Computed values

Formula	Symmetry	Case	Functional	Remark	Result
a free-standing (100) film of 6 cation layers cut from polar orthorhombic (Pca21) ZrO2	-	polar axis c, in-plane lattice relaxed, with areas as cut, bare	HSE06 on r2SCAN+rVV10 geometries	not checked against measurements; the film left that phase as it relaxed, and what it became depends on the search	slab energy in excess of the bulk crystal divided by the total area of both surfaces 0.970 J m-2; total energy relative to the bulk m-phase (P21/c) 322.3 meV per cation; absolute vacuum-level difference between the two surfaces 0.00 eV
amorphous HfO2 surface with an F coverage of 6.7 nm⁻²	-	reaction Hf* + 4 F* + 4 SiH4(g) → Hf vacancy + HfH4(g) + 4 SiH3F(g) at a top Hf atom (originally bonded to 5 F and 1 O), 1.19 nm² surface cell	r2SCAN+rVV10	this method missed its lab check on which materials etch; one patch of a glass that a learned potential made; the surface is metastable, as it has a lower form	overall reaction energy, normalized per atom removed 9.31 eV
the reaction Rh(CH2CHCH2)(CO)2* + O* → Rh(CH2CHCH2)(CO)* + CO2* on Rh(211)	-	-	harmonic transition-state theory on optB88-vdW//rev-vdW-DF2	the same calculation in rev-vdW-DF2 missed its lab check on barriers; the saddle is only one stage's, and another may be higher; DFT didn't follow the whole path	log10(kf/s⁻¹) at 200 °C, per site at unit coverages -2.8; log10(kf/s⁻¹) at 300 °C, per site at unit coverages -0.1; log10(kf/s⁻¹) at 400 °C, per site at unit coverages 1.9; log10 kb (s⁻¹ per site, unit coverages) at 300 °C 3.7
GaN (wurtzite), Er content 33.3% of cation sites	-	stress-free, single Ga32Er16N48 special quasirandom structure, collective polarization reversal through the hexagonal-BN-like intermediate	HSE06 on r2SCAN+rVV10 geometries	not checked against measurements	polarization reversal barrier 257.3 meV per formula unit
N on O's site in amorphous In-Zn oxide (In:Zn = 2:1)	-	at an O site originally bonded to In at 2.05 Å, In at 2.11 Å, In at 2.13 Å, Fermi level at the conduction band minimum, against ½N2 and ½O2	hybrid DFT (HSE06)	a learned potential made the glass; not checked against measurements, and a related check on crystals missed; one site in one model	charged-state formation energy (q = +1) 5.12 eV; charged-state formation energy (q = -1) 4.13 eV
Cu(dmap)2 adsorbed on Al-terminated θ-CuAl2(001) precovered with 21.9 Cu per nm²	-	1.83 nm² cell, dmap: 1-dimethylamino-2-propoxide	r2SCAN+rVV10//rev-vdW-DF2	the same calculation in rev-vdW-DF2 missed its lab check on clean surfaces; the surface itself rearranges; a bond is so stretched that an adsorbate may be little more than its pieces; the layer has a lower arrangement that the search missed; the layer is metastable	ΔE_ads (negative for stable adsorption) -4.79 eV
amorphous indium gallium zinc oxide with an atomic ratio of In:Ga:Zn = 1:2:1	-	O atom (bonded to 1 In, 1 Ga and 1 Zn; 2.87 Å from the defect) at an O vacancy (charge 0; the missing O was bonded to 3 Ga; nearest metals Ga at 1.6 Å, Ga at 1.6 Å, Ga at 2.4 Å, Ga at 3.2 Å and Zn at 3.4 Å)	DFT (r2SCAN)	not checked against measurements; a learned potential made the glass; with the core hole its sign may differ	initial-state O 1s core-level binding energy shift relative to the O average in the defect-free film -0.43 eV; initial-state ΔBE(O 1s) vs. the same atom without the defect -0.28 eV
fluorinated (111)-oriented slab of bixbyite In2O3 with 3.4 × 10¹⁴ fluorine atoms per cm²	-	reaction In* + F* + H2(g) → InH* + HF(g) at a top In atom (originally bonded to 3 O and 3 F), 1.78 nm² surface cell	rev-vdW-DF2//r2SCAN+rVV10	not checked against measurements; a state may be metastable	reaction energy of ligand uptake 1.45 eV
amorphous Al2O3	-	reaction Al-O + H2S → Al-SH + H-O of one molecule with one Al-O bond, at the bond with the lowest transition state found	r2SCAN+rVV10	barely checked against measurements; a learned potential made the glass; probably about 0.2 eV too low, to judge by coupled cluster on molecules; the search is unsure in glasses with a metal; the molecule may have easier ways to react; the attacked bond doesn't fully break; a higher saddle may lie on the way	ΔE‡ relative to the molecule's lowest minimum beside the bond 0.32 eV
monoclinic indium gallium zinc oxide (InGaZnO4)	P2/m	Ga self-interstitial, Ga and Zn ordered in rows, charge +2, spin 1/2, about Cs symmetry, nucleus: O with 1 Ga at 2.00 Å and 3 In at 2.12 to 2.21 Å, 2.12 Å from the atom with the most spin	hybrid DFT (HSE06)	this charge is never the stable one	a_iso(¹⁷O) -63.4 MHz; ¹⁷O anisotropic HFCC A_aniso (A∥ = A_iso + 2A_aniso) -10.2 MHz; electric quadrupole interaction constant eQV_zz/h of O-17 -1.78 MHz; nuclear quadrupole coupling asymmetry η 0.33; net spin within the atom's Voronoi cell 0.065 electrons; Ns↑ − Ns↓ in the atom's PAW sphere 0.007 electrons
an isolated pair of neutral Be and Os atoms	-	lowest electronic state found	scalar-relativistic r2SCAN	-	energy spacing of the two most stable electronic configurations identified at an interatomic distance of 0.9 Å 0.75 eV; energy spacing of the two most stable electronic configurations identified at an interatomic distance of 1 Å 0.08 eV; energy spacing of the two most stable electronic configurations identified at an interatomic distance of 1.2 Å 0.78 eV; energy spacing of the two most stable electronic configurations identified at an interatomic distance of 1.3 Å 0.16 eV; energy spacing of the two most stable electronic configurations identified at an interatomic distance of 1.4 Å 0.63 eV; energy spacing of the two most stable electronic configurations identified at an interatomic distance of 1.5 Å 0.74 eV
glassy Hf2Si2O5N2	-	reaction Hf-O + HF → Hf-F + H-O of one molecule with one Hf-O bond, site selected for a low-lying product state, Hf–O distance 1.96 Å, first shell of 6 O for the attacked Hf and 2 Hf for the leaving O, Hf–O–Hf = 147°	r2SCAN+rVV10	this method missed its lab check on reaction energies; a learned potential made the glass; other bonds change too; the search is unsure in glasses with a metal; the molecule splits at another bond first; the attacked bond doesn't fully break	reaction energy ΔE referenced to the isolated molecule and the bare glass, negative if favorable -2.71 eV
CFC(O)O(ads) on Cu(111)	-	-	rev-vdW-DF2	this method missed its lab check	formation energy ΔEf with respect to gaseous H2O, CH4, HF and H2 5.22 eV
BH(NH2) + H⁻ channel of DEA to gaseous BH2(NH2)	-	-	B2GP-PLYP-D3(BJ)//ωB97X-D3(BJ)	not checked against measurements	thermodynamic threshold (T = 0 K) 3.94 eV
CH2CH(CH2)O* dissociation into CH2CHO* and CH2* on Mo(110)	-	-	rev-vdW-DF2	-	r‡(C–C), breaking bond 2.01 angstrom; transition-state imaginary-mode wavenumber with immobile slab atoms, sign dropped 384 cm⁻¹; net Bader charge of the adsorbate at the transition state -1.53 e; ZPE difference between transition state and initial state -0.08 eV
the reaction Ti(CH3)Cl2* → TiCl2* + CH3* on Si-terminated C54-TiSi2(111)	-	-	RPBE//rev-vdW-DF2	this method puts whole depositions too far uphill; a pose that displaces a surface atom is lower	reaction energy with each species adsorbed separately -0.68 eV